Relaxed structures from a DFT study of S on N's site next to interstitial F in GaN (P63mc)

They can include metastable forms and reference structures, such as a clean host or a free molecule. Learned potentials proposed many of the starting structures, and made any amorphous part.

A periodic cell (FGa78N77S), relaxed in HSE06:
157
Lattice="11.1469 -2.7582 5.178 -1.5924 -8.2745 10.356 6.3697 -5.5163 -10.356" pbc="T T T"
N 7.962 -6.432 -8.401
Ga 6.361 -7.356 -7.789
N 6.364 -7.35 -5.849
N 9.585 -7.366 -5.842
N 12.74 -7.349 -5.803
N 4.764 -4.603 -5.848
Ga 7.978 -6.465 -5.255
Ga 6.378 -9.168 -5.174
Ga 4.761 -6.444 -5.211
Ga 11.148 -6.432 -5.173
N 4.705 -6.476 -3.297
N 8.02 -6.505 -3.342
N 6.335 -3.593 -3.344
N 6.37 -9.193 -3.226
N 9.564 -9.209 -3.227
N 12.738 -9.19 -3.236
N 15.914 -9.199 -3.242
N 11.158 -6.429 -3.218
N 3.176 -3.674 -3.229
Ga 7.92 -4.621 -2.891
Ga 4.781 -10.1 -2.587
Ga 7.96 -10.105 -2.589
Ga 11.155 -10.12 -2.596
Ga 14.323 -10.117 -2.604
Ga 9.567 -7.367 -2.611
Ga 12.743 -7.355 -2.588
Ga 15.914 -7.362 -2.61
Ga 6.358 -7.33 -2.597
Ga 4.786 -4.617 -2.599
F 6.384 -5.504 -1.827
N 14.314 -10.121 -0.664
N 6.363 -12.867 -0.633
N 4.752 -10.145 -0.637
N 7.968 -10.133 -0.634
N 11.163 -10.132 -0.645
N 6.336 -7.495 -0.583
N 3.18 -7.353 -0.648
N 9.58 -7.401 -0.643
N 12.739 -7.354 -0.636
N 4.634 -4.553 -0.583
N 11.243 -4.586 -0.628
S 8.099 -4.52 -0.571
N 3.168 -1.821 -0.63
Ga 4.767 -11.964 0.009
Ga 7.963 -11.958 -0.001
Ga 11.158 -11.962 -0.005
Ga 14.329 -11.946 -0.003
Ga 6.348 -9.282 0.025
Ga 9.577 -9.239 -0.005
Ga 12.741 -9.195 -0.006
Ga 4.777 -6.434 -0.004
Ga 11.152 -6.434 0.007
Ga 14.338 -6.441 -0.001
Ga 3.089 -3.655 0.027
Ga 1.586 -0.906 0.008
Ga 7.944 -6.7 0.078
Ga 6.132 -3.566 0.078
N 9.558 -14.708 1.942
N 11.147 -11.956 1.947
N 14.321 -11.968 1.948
N 3.182 -9.187 1.94
N 9.554 -9.2 1.949
N 12.718 -9.196 1.946
N 4.773 -11.954 1.956
N 7.966 -11.955 1.951
N 6.371 -9.216 1.97
N 7.961 -6.467 1.993
N 1.593 -6.431 1.951
N 4.777 -6.437 1.958
N 11.141 -6.431 1.958
N 3.159 -3.674 1.974
N 6.342 -3.665 1.993
N 9.612 -3.646 2.043
Ga 6.371 -12.867 2.581
Ga 9.559 -12.873 2.581
Ga 12.736 -12.875 2.587
Ga 4.768 -10.109 2.577
Ga 7.966 -10.117 2.59
Ga 11.143 -10.119 2.589
Ga 14.311 -10.122 2.569
Ga 3.182 -7.353 2.586
Ga 6.35 -7.375 2.607
Ga 9.568 -7.37 2.61
Ga 12.74 -7.359 2.583
Ga 1.577 -4.596 2.602
Ga 4.749 -4.606 2.607
Ga 7.969 -4.594 2.565
Ga 11.187 -4.608 2.634
Ga 3.191 -1.838 2.578
Ga 6.366 -1.823 2.612
N 6.375 -12.865 4.531
N 9.567 -12.875 4.53
N 12.736 -12.87 4.538
N 1.637 -10.117 4.535
N 4.785 -10.084 4.512
N 7.972 -10.105 4.536
N 11.145 -10.116 4.542
N 12.693 -7.359 4.536
N 3.187 -7.347 4.54
N 1.592 -4.588 4.55
N 7.957 -4.6 4.521
N 14.321 -15.627 4.566
N 6.364 -7.36 4.552
N 9.544 -7.36 4.551
N 4.776 -4.603 4.551
N 11.15 -4.602 4.569
Ga 4.751 -11.925 5.099
Ga 7.985 -11.942 5.14
Ga 12.732 -14.701 5.188
Ga 11.15 -11.951 5.178
Ga 14.328 -11.947 5.167
Ga 3.206 -9.183 5.177
Ga 6.378 -9.198 5.178
Ga 9.56 -9.196 5.186
Ga 12.739 -9.194 5.174
Ga 1.606 -6.422 5.183
Ga 4.778 -6.438 5.184
Ga 7.953 -6.437 5.17
Ga 11.124 -6.443 5.188
Ga 3.189 -3.677 5.178
Ga 6.368 -3.677 5.169
Ga 9.543 -3.683 5.167
N 12.735 -14.704 7.131
N 7.985 -11.942 7.088
N 11.153 -11.947 7.131
N 3.182 -9.176 7.129
N 6.385 -9.192 7.135
N 9.561 -9.192 7.136
N 1.594 -6.429 7.133
N 4.783 -6.442 7.133
N 7.96 -6.437 7.12
N 11.14 -6.439 7.13
Ga 4.778 -10.098 7.742
Ga 9.559 -12.864 7.766
Ga 12.746 -12.868 7.762
Ga 1.606 -10.118 7.772
Ga 7.972 -10.118 7.766
Ga 11.154 -10.11 7.768
Ga 6.376 -7.357 7.766
Ga 0.007 -7.348 7.771
Ga 3.184 -7.345 7.764
Ga 9.55 -7.349 7.764
N 4.756 -10.075 9.71
N 11.166 -10.102 9.725
N 8.021 -10.043 9.727
N 6.376 -7.366 9.719
N 3.184 -7.34 9.715
N 9.568 -7.316 9.714
Ga 3.164 -9.161 10.348
Ga 11.233 -11.944 10.362
Ga 6.378 -9.199 10.363
Ga 9.604 -9.125 10.361
Ga 8.286 -11.769 10.509
N 11.163 -11.947 12.315
N 6.371 -9.204 12.315
N 9.564 -9.184 12.313
Ga 7.973 -10.076 12.989

A periodic cell (FGa78N77S), relaxed in DD-r2SCAN (18.4% exact exchange):
157
Lattice="11.0986 -2.7462 5.1569 -1.5855 -8.2385 10.3138 6.342 -5.4924 -10.3138" pbc="T T T"
N 7.926 -6.405 -8.365
Ga 6.332 -7.325 -7.755
N 6.335 -7.319 -5.824
N 9.542 -7.335 -5.817
N 12.684 -7.318 -5.778
N 4.742 -4.584 -5.823
Ga 9.516 -9.154 -5.154
Ga 6.349 -9.128 -5.151
Ga 4.738 -6.417 -5.189
Ga 7.942 -6.438 -5.233
Ga 11.098 -6.405 -5.149
N 7.985 -6.479 -3.327
N 4.681 -6.45 -3.284
N 6.306 -3.576 -3.329
N 6.341 -9.153 -3.211
N 9.522 -9.17 -3.212
N 12.681 -9.151 -3.221
N 15.844 -9.159 -3.227
N 11.108 -6.402 -3.203
N 3.161 -3.659 -3.214
Ga 7.882 -4.602 -2.876
Ga 4.758 -10.057 -2.575
Ga 7.923 -10.061 -2.576
Ga 11.105 -10.077 -2.584
Ga 14.26 -10.074 -2.592
Ga 6.328 -7.298 -2.585
Ga 9.525 -7.336 -2.598
Ga 12.686 -7.324 -2.575
Ga 15.843 -7.33 -2.597
Ga 4.765 -4.598 -2.587
F 6.352 -5.482 -1.828
N 14.25 -10.078 -0.661
N 6.334 -12.812 -0.629
N 4.73 -10.102 -0.633
N 7.932 -10.09 -0.63
N 11.113 -10.089 -0.641
N 6.308 -7.462 -0.579
N 9.538 -7.369 -0.638
N 3.165 -7.322 -0.644
N 12.682 -7.323 -0.631
N 11.193 -4.567 -0.624
N 4.613 -4.534 -0.579
S 8.063 -4.502 -0.566
N 3.153 -1.814 -0.626
Ga 4.744 -11.913 0.011
Ga 7.927 -11.907 0.001
Ga 11.108 -11.91 -0.002
Ga 14.265 -11.895 -0.001
Ga 6.319 -9.243 0.027
Ga 9.534 -9.2 -0.003
Ga 12.684 -9.156 -0.003
Ga 4.755 -6.407 -0.003
Ga 11.102 -6.407 0.009
Ga 14.274 -6.414 0.001
Ga 3.074 -3.64 0.029
Ga 1.578 -0.903 0.01
Ga 7.909 -6.671 0.081
Ga 6.105 -3.551 0.08
N 9.515 -14.645 1.936
N 4.751 -11.902 1.949
N 7.93 -11.904 1.945
N 11.097 -11.905 1.941
N 14.257 -11.917 1.942
N 9.511 -9.161 1.943
N 12.66 -9.157 1.94
N 3.167 -9.148 1.934
N 1.585 -6.403 1.945
N 6.342 -9.176 1.964
N 4.755 -6.41 1.952
N 7.925 -6.439 1.987
N 11.091 -6.404 1.952
N 3.144 -3.659 1.967
N 6.313 -3.65 1.987
N 9.569 -3.631 2.037
Ga 6.341 -12.812 2.572
Ga 9.516 -12.818 2.573
Ga 12.679 -12.82 2.579
Ga 4.746 -10.065 2.568
Ga 7.93 -10.074 2.582
Ga 11.093 -10.076 2.581
Ga 14.246 -10.08 2.56
Ga 3.167 -7.321 2.577
Ga 6.321 -7.344 2.599
Ga 9.525 -7.338 2.602
Ga 12.683 -7.328 2.575
Ga 1.569 -4.577 2.594
Ga 4.727 -4.587 2.599
Ga 7.933 -4.575 2.558
Ga 11.138 -4.589 2.625
Ga 3.176 -1.83 2.57
Ga 6.337 -1.816 2.604
N 14.257 -15.56 4.55
N 6.346 -12.81 4.514
N 9.524 -12.82 4.513
N 12.679 -12.815 4.521
N 1.628 -10.074 4.518
N 7.936 -10.062 4.519
N 11.095 -10.073 4.525
N 4.763 -10.041 4.495
N 3.172 -7.316 4.523
N 6.335 -7.329 4.535
N 9.501 -7.329 4.535
N 12.636 -7.328 4.519
N 1.584 -4.568 4.533
N 4.753 -4.584 4.535
N 7.921 -4.581 4.506
N 11.1 -4.583 4.552
Ga 4.729 -11.874 5.08
Ga 7.948 -11.891 5.121
Ga 14.264 -11.896 5.148
Ga 9.501 -3.668 5.148
Ga 12.676 -14.638 5.169
Ga 11.1 -11.899 5.159
Ga 6.349 -9.159 5.16
Ga 9.517 -9.157 5.167
Ga 12.682 -9.155 5.155
Ga 3.191 -9.144 5.158
Ga 1.598 -6.394 5.164
Ga 4.756 -6.411 5.165
Ga 7.917 -6.41 5.151
Ga 11.075 -6.416 5.169
Ga 6.339 -3.662 5.15
N 12.678 -14.641 7.103
N 7.948 -11.891 7.061
N 11.103 -11.896 7.104
N 6.356 -9.152 7.108
N 9.518 -9.152 7.109
N 3.167 -9.136 7.102
N 1.586 -6.401 7.105
N 4.761 -6.414 7.105
N 7.924 -6.41 7.093
N 11.091 -6.412 7.103
Ga 9.516 -12.809 7.737
Ga 12.689 -12.813 7.733
Ga 1.598 -10.075 7.742
Ga 4.755 -10.054 7.713
Ga 7.936 -10.075 7.736
Ga 11.104 -10.067 7.739
Ga 0.006 -7.317 7.742
Ga 3.169 -7.313 7.735
Ga 6.347 -7.326 7.737
Ga 9.507 -7.318 7.735
N 11.116 -10.059 9.687
N 4.733 -10.032 9.672
N 7.985 -10 9.69
N 3.169 -7.309 9.677
N 6.347 -7.335 9.681
N 9.525 -7.285 9.676
Ga 11.184 -11.892 10.323
Ga 6.348 -9.159 10.322
Ga 3.148 -9.121 10.308
Ga 9.561 -9.086 10.321
Ga 8.249 -11.719 10.469
N 11.113 -11.896 12.267
N 6.342 -9.165 12.266
N 9.521 -9.145 12.264
Ga 7.937 -10.032 12.938
